{"formula": "InGaZnO4 in a low-density amorphous state at 4.75 g/cm³", "case": "metal atom (of those within 4 Å) whose 1s level changes most at an O vacancy (charge +2)", "xc": "r2SCAN", "remark": "such values missed their lab check; a learned potential made the glass; some sites include a lasting rearrangement of the glass", "upper end of the range of unsigned ⁷¹Ga quadrupole couplings C_Q at 8 such gallium sites [MHz]": 60.1, "1σ spread of the ⁷¹Ga NQCC (C_Q, absolute value) across 8 Ga-occupied sites [MHz]": 19.8}